Calculated properties

1. cubic Lu2Pd3S6 (lutetium palladium sulfide) [Im-3m, cubic]: rev-vdW-DF2 formation energy -1.09 eV per atom
2. hexagonal Ta2O2N [P6_3/m, hexagonal]: DFT-r2SCAN formation energy -2.25 eV per atom
3. rhombohedral In3Ge2 (indium germanide) [R-3m, rhombohedral]: DFT-r2SCAN formation energy 0.16 eV per atom
4. orthorhombic RuNb2O7 (ruthenium niobium oxide) [P2_12_12, orthorhombic]: r2SCAN+rVV10 formation energy -2.39 eV per atom
5. α-quartz SiO2 [P3_221, trigonal]: an optimally tuned hybrid (PBE-based) calculated excess of the least direct gap over the band gap, by the optimally tuned hybrid 0.30 eV, tuned share of exact exchange at short range 39.1 %, spread of the Wannier function that it's tuned on 1.24 Å²
6. orthorhombic FeNb4Te4 (iron niobium telluride) [Ibam, orthorhombic]: r2SCAN+rVV10 volume 26.1 Å³ per atom
7. SiCN2 [Pmn21], (112) surface: DFT-r2SCAN surface energy 0.64 J/m²
8. Cu2Mn3Te4 [Pna21]: DFT-r2SCAN density 5.99 g/cm³, cohesive energy 3.31 eV/atom
9. hexagonal CaMgRh2O5 (calcium magnesium rhodium oxide) [P6_3/mmc, hexagonal]: DFT-r2SCAN calculated least direct gap 0.74 eV
10. monoclinic NaTiVN3 (sodium titanium vanadium nitride) [Pc, monoclinic]: DFT-r2SCAN bulk modulus 137 GPa
11. cubic Ti3VFe4Sb4 (titanium vanadium iron antimonide) [P-43m, cubic]: DFT-r2SCAN volume that the moments add 5.80 %, magnetic deformation 1.11 %
12. trigonal Ti3MoMn6Al2 intermetallic [P3m1, trigonal], (0001) face: DFT-r2SCAN surface energy 2.05 J/m²
13. monoclinic MoNi2BiO4NF2 [Cm, monoclinic], (010) face: r2SCAN+rVV10 surface energy 0.67 J/m²
14. tetragonal SrAu2S2 (strontium gold sulfide) [I4_1/amd, tetragonal], light: 405, lifetime: 1, gap: HSE06, bands: semilocal: AMSET (on r2SCAN's bands) mobility of electrons in the cell 24.2 cm²/(V s), mobility of holes in the cell 12.9 cm²/(V s)
15. BaCuSi2O6 [I41/acd]: DFT-HSE06 calculated band gap 4.25 eV
16. TiTaBO6 [P-421m]: DFT-r2SCAN formation energy -2.80 eV per atom